- Cd$_{3}$Sn (Pm$\bar{3}$m): HISS calculated band-gap energy 0.00 eV
- AgZn2AlS4 (I-42m): LDA volume per atom 19.4 Å^3/atom
- O$_{4}$PtSe (I$\bar{4}$): MACE-MPA-0 (machine-learned potential) stiffness matrix element C44 15.02 GPa, Poisson's ratio from the Hill-averaged bulk and shear moduli 0.246, speed of sound (longitudinal, polycrystalline) 3.484 km/s, polycrystalline transverse sound velocity 2.021 km/s, Debye characteristic temperature from elastic data 271.1 K
- CaPtLi2 (P4/mmm), on the lattice of CaPtAu2: optPBE-vdW lowest q = 0 optical phonon frequency ν$_{opt}$ (minus sign if imaginary) -66.18 cm^-1